zb-Al0.67Sc0.33N:Ca,Si with Ca on 8.33% and Si on 8.33% of cation sites (zero external stress, random alloy modelled by one Al24Sc16Si4Ca4N48 SQS) was studied in r²SCAN+rVV10, where its effective coordination number of Si equals 3.9, its mean bond length of Si equals 1.782 Å, its effective coordination number of N equals 3.5 and its mean bond length of N equals 1.940 Å.